* bare a-Al₂O₃, C atom (bonded to O and 2 C) of intact adsorbed acetylacetone (enol), coverage 0.90 per nm²: r2SCAN+rVV10 (remark: one small patch, and a learned potential made the glass; at best metastable, as a reacted form is lower) interatomic distance between bonded C and O atoms 1.32 Å, min. C-C bond distance 1.35 Å, longest C-C bond distance 1.49 Å, height h above the top non-H atom of the adsorbate-free slab 2.5 Å
* adsorbate-free Ru(0001), C atom (bonded to O and 2 C, and to Ru of the surface; one of 2 alike) of intact adsorbed 2,2,6,6-tetramethyl-3,5-heptanedione (enol), coverage 0.63 per nm²: r2SCAN+rVV10 interatomic distance between bonded C and O atoms 1.39 Å, min. C-C bond distance 1.47 Å, longest C-C bond distance 1.55 Å, distance from adsorbate C to the bonded surface Ru atom 2.26 Å, height h above the top non-H atom of the adsorbate-free slab 2.1 Å
* adsorbate-free Al(111), C atom (in CO; bonded to O, and to 3 Al of the surface) of the adsorbed product of the step Co(C5H5)(CO)* → Co(C5H5)* + CO* (earlier: CoCp(CO)2 dissociates at its bond to CO), coverage 0.91 per nm²: r2SCAN+rVV10 (remark: the product may have lower forms) interatomic distance between bonded C and O atoms 1.21 Å, shortest C–Al bond length to the surface 2.10 Å, longest C–Al bond length to the surface 2.30 Å, height h above the top non-H atom of the adsorbate-free slab 1.4 Å